- Mo2WTe6 (space group Cm): r2SCAN+D4 crystallographic density Dx 8.08 g cm⁻³, formation energy with respect to competing phases 12 meV atom⁻¹
- Ga4Ir5Co3Mn4 (space group P-43m): r2SCAN crystallographic density Dx 12.74 g cm⁻³, cohesive energy Ec 5.06 eV per atom, DOS at the Fermi level 0.265 per eV per atom
- Sn2AuMn (space group P-3m1): r2SCAN crystallographic density Dx 9.24 g cm⁻³, formation energy with respect to competing phases 84 meV atom⁻¹, cohesive energy Ec 3.40 eV per atom, DOS at the Fermi level 0.36 per eV per atom
- PdRb2F5 (space group P4/mmm): r2SCAN crystallographic density Dx 4.01 g cm⁻³, formation energy with respect to competing phases 3 meV atom⁻¹, cohesive energy Ec 3.60 eV per atom
- K3CrO4 (space group Pnma): r2SCAN+U crystallographic density Dx 2.85 g cm⁻³, formation energy with respect to competing phases -47 meV atom⁻¹
- AlTi3C (space group Pm-3m): r2SCAN crystallographic density Dx 4.19 g cm⁻³, formation energy with respect to competing phases -15 meV atom⁻¹, cohesive energy Ec 5.72 eV per atom, DOS at the Fermi level 0.53 per eV per atom
- BiLu2Sm2Sb (space group I4mm): r2SCAN crystallographic density Dx 9.40 g cm⁻³, formation energy with respect to competing phases 51 meV atom⁻¹, DOS at the Fermi level 0.89 per eV per atom
- HfMnF6 (space group Pmn21): r2SCAN+U crystallographic density Dx 6.48 g cm⁻³, formation energy with respect to competing phases 3 meV atom⁻¹; vs experiment: HfMnF6 (Fm-3m): density = 4.25 g/cm³ (X-ray density, X-ray powder diffraction)
- LaCl (space group Fm-3m): PBE crystallographic density Dx 5.77 g cm⁻³, formation energy with respect to competing phases 100 meV atom⁻¹, cohesive energy Ec 4.37 eV per atom, DOS at the Fermi level 0.73 per eV per atom
- Rb2ZnOS (space group Cmc21): PBE crystallographic density Dx 3.45 g cm⁻³, formation energy with respect to competing phases 58 meV atom⁻¹, cohesive energy Ec 2.89 eV per atom
- Lu2H2TeSe (space group Pmc21): r2SCAN crystallographic density Dx 9.06 g cm⁻³, formation energy with respect to competing phases 20 meV atom⁻¹, cohesive energy Ec 4.36 eV per atom
- Co2PtAl4 (space group P4/mmm): PBE crystallographic density Dx 7.04 g cm⁻³, formation energy with respect to competing phases 79 meV atom⁻¹, cohesive energy Ec 4.82 eV per atom, DOS at the Fermi level 0.51 per eV per atom
- LiOH·H2O (space group C2/m): optB86b-vdW crystallographic density Dx 1.53 g cm⁻³, formation energy with respect to competing phases -21 meV atom⁻¹; vs experiment: density = 1.51 g/cm³ (monoclinic)
- S8O (space group Pca21): rev-vdW-DF2 crystallographic density Dx 2.16 g cm⁻³, formation energy with respect to competing phases 43 meV atom⁻¹; vs experiment: density = 2.13 g/cm³
- ilmenite-type LiAsO3: r2SCAN+rVV10 crystallographic density Dx 4.61 g cm⁻³, formation energy with respect to competing phases -55 meV atom⁻¹, cohesive energy Ec 4.42 eV per atom; vs experiment: LiAsO3 (C2/c): density = 3.66 g/cm³ (single crystal, pycnometry)
- NaTi2O4 (space group P21/m): r2SCAN+U crystallographic density Dx 3.48 g cm⁻³, formation energy with respect to competing phases 48 meV atom⁻¹